Calculated properties

rhombohedral ordered WS1.5Se0.5 in #160, ordering with R3m symmetry, 5% of pairs unlike; rVV10; total energy with respect to the R3m configuration with 20% unlike-atom pairs 0.114 meV per atom